r²SCAN, of the electrons alone, at long wavelengths predicts that Br2ILi3 in Cmc21 has a refractive index n of 1.676 and a birefringence magnitude of 0.013.

r²SCAN, of the electrons alone, at long wavelengths gives Bi2F7Rb in Cmcm a refractive index n of 1.618 and a birefringence magnitude of 0.048.

r²SCAN, of the electrons alone, at long wavelengths gives IO5Pa in P212121 a refractive index n of 2.316 and a birefringence magnitude of 0.213.

r²SCAN, of the electrons alone, at long wavelengths gives Sr2HfZrO6 in P21/c a refractive index n of 2.041 and a birefringence magnitude of 0.009.

r²SCAN, of the electrons alone, at long wavelengths gives InS in I4/mmm a refractive index n of 3.360 and a birefringence magnitude of 0.280.

r²SCAN, of the electrons alone, at long wavelengths predicts that AgBaLaTe3 in Cmcm has a refractive index n of 2.719 and a birefringence magnitude of 0.141.

r²SCAN, of the electrons alone, at long wavelengths gives AsNaSr in P-62m a refractive index n of 2.702 and a birefringence magnitude of 0.009.

r²SCAN, of the electrons alone, at long wavelengths predicts that O6Sc2W in P321 has a refractive index n of 2.212 and a birefringence magnitude of 0.086.

r²SCAN, of the electrons alone, at long wavelengths predicts that F5RbTi in Pmma has a refractive index n of 1.523 and a birefringence magnitude of 0.037.

r²SCAN, of the electrons alone, at long wavelengths predicts that BaO2Zn in I-42d has a refractive index n of 2.041 and a birefringence magnitude of 0.117.

r²SCAN, of the electrons alone, at long wavelengths predicts that O6RhSr2Ta in P21/c has a refractive index n of 2.385 and a birefringence magnitude of 0.007.

PBEsol, of the electrons alone, at long wavelengths gives WOBr3 in Immm a refractive index n of 2.567 and a birefringence magnitude of 0.841.

r²SCAN, of the electrons alone predicts that Na2(NO2)(NO3) in P1 has a refractive index n of 1.475 and a birefringence magnitude of 0.234.

r²SCAN, of the electrons alone, at long wavelengths gives Ba3In2N4 in Pnna a refractive index n of 2.590 and a birefringence magnitude of 0.149.

r²SCAN, of the electrons alone, at long wavelengths gives O5Rb4W in Cm a refractive index n of 1.646 and a birefringence magnitude of 0.097.

r²SCAN, of the electrons alone, at long wavelengths predicts that Bi2WO6 in Pca21 has a refractive index n of 2.385 and a birefringence magnitude of 0.046.

r²SCAN, of the electrons alone, at long wavelengths gives Lu2(CN2)3 in R32 a refractive index n of 1.910 and a birefringence magnitude of 0.589.

r²SCAN, of the electrons alone, at long wavelengths predicts that CsLiCl2 in P4/nmm has a refractive index n of 1.593 and a birefringence magnitude of 0.019.

r²SCAN, of the electrons alone, at long wavelengths gives Ag2AlF6Li in Fm-3m a refractive index n of 1.618 and a birefringence magnitude of 0.000.

r²SCAN, of the electrons alone, at long wavelengths predicts that Li2SeO4·H2O in P1 has a refractive index n of 1.541 and a birefringence magnitude of 0.032.

r²SCAN, of the electrons alone, at long wavelengths predicts that Cl3HfK5Te3 in P21/m has a refractive index n of 2.244 and a birefringence magnitude of 1.034.

r²SCAN, of the electrons alone, at long wavelengths predicts that Zn(HCO2)2 in Imm2 has a refractive index n of 1.626 and a birefringence magnitude of 0.245.

r²SCAN, of the electrons alone predicts that BaLiP in P-6m2 has a refractive index n of 2.770 and a birefringence magnitude of 0.395.

PBEsol, of the electrons alone, at long wavelengths gives Nb2O5 in Cm a refractive index n of 2.251 and a birefringence magnitude of 0.143. Experimentally, Nb2O5 (B, C2/c) has a refractive index of 2.64 (at 632.8 nm).